{"compound": "low-density a-InGaZnO4 (ρ = 4.75 g/cm³)", "system": "O atom (bonded to 3 Ga and 1 Zn at 1.93 to 2.10 Å), defect-free quenched configuration #2", "method": "LAK on r2SCAN geometries", "remark": "such values missed their lab check; a learned potential made the glass; the sign means little, as η is near 1", "oxygen-17 quadrupolar coupling C_Q [MHz]": -1.49}